Calculated properties

HfNb₄MoN₆ (R3), P_N defect (site 1 of 2), on 1 of 24 sublattice sites by OFR2 (remark: doubtful: it includes the strain energy of another functional's geometry) → energy of substitution 3.81 eV